scission of surface-bound CH3NC(CH3)(O)NCH3 into surface-bound CH3NC(CH3)O and CH3N on Ru(10-11) by harmonic transition-state theory on RPBE//rev-vdW-DF2 => lg(k_fwd/s⁻¹) at 200 °C 9.3, lg(k_fwd/s⁻¹) at 300 °C 10.1, lg(k_fwd/s⁻¹) at 400 °C 10.6, 300 °C reverse rate constant per site at unit coverages, log10(k/s⁻¹) -4.8
reaction Mo(C6H6)2* → Mo(cyclo[CCHCHCHCHCH])(C6H6)* + H* on Mo(110) precovered with 4.6 O per nm², 1.75 nm² cell by harmonic transition-state theory on rev-vdW-DF2 (remark: this method missed its lab check on clean surfaces' barriers; may be too fast, as any rise to the separated fragments isn't counted) => lg(k_fwd/s⁻¹) at 200 °C 7.0, lg(k_fwd/s⁻¹) at 300 °C 8.1, lg(k_fwd/s⁻¹) at 400 °C 8.9